[hybrid DFT (HSE06)] hexagonal Y2Co3Ge (space group P63/mmc), neutral Y-site vacancy (V_Y), calculated in a cell of 36 atoms: mean density of states in a window of roughly ±0.4 eV centred on EF = 0.286 states/eV per atom, spin polarisation of the electronic states near the Fermi level = -0.24 %, net spin magnetisation per cell = 22.99 Bohr magnetons, maximum local spin moment = 1.849 Bohr magnetons